DFT results

Hf2VPt (P4/mmm), (110) surface, 6.9 Å film by DFT (r2SCAN) => average DOS within approximately ±0.2 eV of the Fermi level 0.761 states/eV per atom, spin polarization near the Fermi level -45.96 %, maximum local spin moment 2.407 μ_B
Y3RhGe3 (P-1, #2), Ge_Rh^×, supercell size: 28 atoms, reference: pure elements by DFT-PBEsol => defect formation energy 1.32 eV
Pt5Cu6 (P1), neutral Cu-on-Pt antisite (site 4 of 5), 33-atom cell, Pt-rich by DFT-PBEsol => defect formation energy 0.25 eV
In2GaP2Sb (I-4m2, #119), (100) facet, 10.5 Å thick layer by SCAN+rVV10 (remark: doubtful: it includes the strain energy of another functional's geometry) => surface formation energy 0.65 J m⁻²
Hf5Mo5Ge6 (P321, #150) by DFT (LDA) => average DOS within approximately ±0.4 eV of the Fermi level 0.687 states/eV per atom
Ba2ZrTiN4 (P4mm), O substituting for N (next to 1 Zr), 1 in 16 by PBE0 (remark: doubtful) => calculated maximum bandgap in the neighbourhood of the Fermi energy 1.799 eV, total magnetization of the cell 0.250 μ_B, maximum local spin moment 0.006 μ_B
Chevrel-phase Mo3Te4, Hf_Mo, substituted fraction x = 1/12 by PET-OMAD-S+D3(BJ) (machine-learned potential) => ΔE_sub -0.52 eV
InGeTe3 (P-31m, #162), freestanding sheet, layer count 4 by HSE06+D3(BJ) => calculated minimum vertical band gap 1.187 eV
In3GaSb4 (Pmm2) by hybrid DFT (HSE06) => calculated maximum bandgap in the neighbourhood of the Fermi energy 0.395 eV, calculated highest occupied to lowest unoccupied eigenvalue gap 0.395 eV
Cd5ZnSeTe5 (Cm, #8), Sb_Te (site 1 of 5), substituted fraction x = 1/15 by DFT (r2SCAN) => ΔE_sub 1.75 eV
La4GaSn3 (Pmm2, #25), Pb_Ga, substituted fraction x = 1/4 by DFT-PBEsol => ΔE_sub -0.15 eV
CuSbSF2 (Cmcm) by PET-MAD-S 1.6 (machine-learned potential) => bulk modulus B 41 GPa
ScHfIr2 (P4/mmm), Fe substituting for Ir, 1 in 16 by TM (remark: doubtful: it includes the strain energy of another functional's geometry) => ΔE_sub 1.28 eV
TiMoC (R3m, #160), (11-20) facet, 4.5 Å thick layer by HISS => average DOS within approximately ±0.2 eV of the Fermi level 0.601 states/eV per atom
MgY3N (R-3c, #167) by DFT (r2SCAN) => volume per atom 23.2 Å^3/atom
TiPtO4 (I41md, #109), P_O (next to 2 Pt and 1 Ti), substituted fraction x = 1/24 by r2SCAN+D3(BJ)-ATM => total magnetization of the cell 1 μ_B, maximum local spin moment 0.369 μ_B